crystal	space group	system	method	remark	result
gaseous Y(OH)3	-	name: trihydroxoyttrium	ωB97X-D3(BJ)	-	central atom–ligand distance d(Y–O) 2.037 angstrom; θ(O–Y–O) 120 deg
Lu3Ni7B2	P63/mmc	r²SCAN geometry	r²SCAN	-	mean Fermi velocity vF 3.25 ×10⁵ m/s
low-density amorphous InGaZnO4 (5.53 g/cm³)	-	Ga atom (bonded to 4 O; 2.83 Å from the defect) at interstitial H (charge -1; as a hydroxyl; nearest metals Ga at 2.4 Å, In at 2.6 Å, In at 2.8 Å, Ga at 2.8 Å and In at 2.8 Å)	HSE06 on r²SCAN geometries	such values missed their lab check; a learned potential made the glass; the structure isn't a minimum in HSE06; metals trap two of the electrons, and in HSE06 such forms are almost never as stable as charge +1; includes a lasting rearrangement of the glass	NQCC C_Q for Ga-71 -11.1 MHz
m-Hf0.5Zr0.5O2 (-111) slab in vacuum (P21/c, 5 cation layers)	-	alternating Hf and Zr planes, 2 O replaced by NH per 44 Å² cell on each surface	r²SCAN on r²SCAN+rVV10 geometries	not checked against measurements	surface energy σ (mean of both faces, relative to the crystal and free NH3 and H2O at 0 K) 1.9 J m-2; energy above the monoclinic bulk (space group P21/c), with NH3 and H2O referenced to the free molecules at 0 K 531.5 meV per cation; ΔE per O → NH substitution vs. the bare slab (NH3 in, H2O out, negative if favorable) 1.016 eV